Calculated properties

r2SCAN predicts that a neutral C vacancy (site 1 of 3) in Nb2Ti3C5 in R-3m (40-atom cell) has a density of states within about 0.4 eV of the Fermi level of 0.287 states/eV per atom. vdW-DF3-opt2 predicts that a neutral N interstitial in La2Ir4ZnGe3 in P-4m2 (30-atom cell) has a density of states within about 0.4 eV of the Fermi level of 0.498 states/eV per atom. r2SCAN gives lithium incorporated on the silicon sublattice in titanium silicide (TiSi2) in P3_212, no. 153 (1 in every 18 substituted) a density of states within about 0.4 eV of the Fermi level of 0.458 states/eV per atom. r2SCAN+SOC gives Sn substituting for Ga in Sc2ZnGa in P4/mmm (1 in 8) a density of states within about 0.4 eV of the Fermi level of 0.570 states/eV per atom. r2SCAN predicts that Au5Ag2Zn5 in C2/m has a density of states within about 0.4 eV of the Fermi level of 0.275 states/eV per atom. HSE06 predicts that bromine incorporated on the carbon sublattice in CV2 in P-3m1, no. 164 (1 in every 9 substituted) has a density of states within about 0.4 eV of the Fermi level of 0.454 states/eV per atom. MGGAC predicts that cobalt on a lattice site in hcp Al in P6_3/mmc, no. 194 (1 in every 36 substituted) (remark: doubtful) has a density of states within about 0.4 eV of the Fermi level of 0.361 states/eV per atom. PBEsol predicts that tin incorporated on the silicon sublattice (next to 1 Mo, 5 Si, 2 V and 2 W) in vanadium tungsten molybdenum silicide (V2WMoSi8) in P2/m, no. 10 (1 in every 16 substituted) has a density of states within about 0.4 eV of the Fermi level of 0.337 states/eV per atom. HSE06 predicts that RuNi5Co2Ge2Si6 in P1, no. 1 has a density of states within about 0.4 eV of the Fermi level of 0.260 states/eV per atom. HSE03 gives a neutral vacancy on the phosphorus sublattice in barium scandium phosphide (Ba2ScP2) in C2/c, no. 15 (30 atoms/cell) a density of states within about 0.4 eV of the Fermi level of 0.639 states/eV per atom. r2SCAN gives Zn substituting for Ga (12-fold site) in La3Ga3Al8 in Immm (1 in 9) a density of states within about 0.4 eV of the Fermi level of 0.312 states/eV per atom. PBEsol predicts that a neutral vacancy on the hafnium sublattice in Zr2Hf2CN3 in R-3m, no. 166 (32 atoms/cell) has a density of states within about 0.4 eV of the Fermi level of 0.230 states/eV per atom. r2SCAN+SOC gives a neutral Au vacancy in AuInSb in P3m1 (27-atom cell) a density of states within about 0.4 eV of the Fermi level of 0.488 states/eV per atom. mBEEF predicts that bismuth incorporated on the cadmium sublattice in B1 CdSe (1 in every 16 substituted) has a density of states within about 0.4 eV of the Fermi level of 0.093 states/eV per atom. OFR2 gives yttrium iridium palladium carbide (Y2IrPdC) in P4/mmm, no. 123 a density of states within about 0.4 eV of the Fermi level of 0.412 states/eV per atom. r2SCAN+D3(BJ) gives tellurium incorporated on the selenium sublattice (next to 2 Ir and 1 Ni) in iridium nickel selenide (IrNiSe4) in C2/m, no. 12 (1 in every 24 substituted) a density of states within about 0.4 eV of the Fermi level of 0.409 states/eV per atom.